LDA predicts that a tetragonal ZrNbO4(110) slab in I4_1md (4.8 Å film) has an average DOS within approximately ±0.2 eV of the Fermi level of 0.347 states/eV per atom.
HSEsol predicts that NbAu4 in I4/mmm has an average DOS within approximately ±0.2 eV of the Fermi level of 0.384 states/eV per atom.
r²SCAN predicts that Sb substituting for Si in Cu2FeSiSe4 in Fmm2 (1 in 4) has a substitutional energy of 1.6 eV.
HSE06 predicts that Ag substituting for Cu in KNaCuAs in P21/m (1 in 8) has a calculated widest band gap in the vicinity of the Fermi level of 1.508 eV and a calculated HOMO-LUMO gap of 1.508 eV.
r²SCAN gives In substituting for Ga (site 3 of 3) in trigonal Ga5AlN5As in P3 (20% In) a photon energy at which the absorption coefficient reaches 10 μm⁻¹ of 3.480 eV, a R(589 nm) of 21.73 %, a n(589 nm) of 2.739, an extinction coefficient at 589 nm of 0.133, a n(193 nm) of 2.508 and an extinction coefficient at 193 nm of 1.592.
HISS predicts that a rhombohedral Co2Sb3(11-20) slab in R-3c (9.6 Å film) has a vacuum work function of 5.1 eV.
GGA-PBEsol gives orthorhombic BaMg2Au in Cmcm a bulk modulus B of 35 GPa.
HSE06 predicts that the (001) surface of YSc2N3 in P4/nmm (13.8 Å film) has a calculated energy gap of 1.1 eV.
r²SCAN gives the (101) surface of HgGa2Po4 in I-42m (5.5 Å film) a valence band maximum below the vacuum level of 5.1 eV.
GGA-PBEsol gives Re substituting for W in tetragonal TiNbWAl5 in P4/mmm (1 in 4) an average DOS within approximately ±0.4 eV of the Fermi level of 0.609 states/eV per atom.
r²SCAN predicts that a film with its surfaces parallel to the (10-10) planes of FePt2 (about 15 Å thick) has a net magnetization of 1.4 Bohr magnetons per atom.
rVV10 predicts that a freestanding sheet of monoclinic NbMo3S4Se4 in Cm (1 layer) has a cleavage energy Ecl of 0.5 J/m^2.
rVV10 gives a freestanding sheet of monoclinic Mo4ReS9Te in Cm (2 layers) a net magnetization of 0.0 Bohr magnetons per atom.
GGA-PBEsol gives cubic Cs2NaTiCl6 in Fm-3m an average DOS within approximately ±0.2 eV of the Fermi level of 0.734 states/eV per atom, a spin polarization near EF of 100 %, a Hill shear modulus of 12.81 GPa, an isotropic Young's modulus in the Voigt–Reuss–Hill (VRH) scheme of 32.40 GPa, a second-order elastic constant C11 of 44.38 GPa and a second-order elastic constant C12 of 12.23 GPa.
GGA-PBEsol gives a neutral Pd-on-Ga antisite in MnPd2Ga in P4/mmm (32-atom cell, from the pure elements) a formation energy E_f of 0.4 eV.
HSE06 gives Ti2HfMoC4 in C2/m an average DOS within approximately ±0.2 eV of the Fermi level of 0.263 states/eV per atom.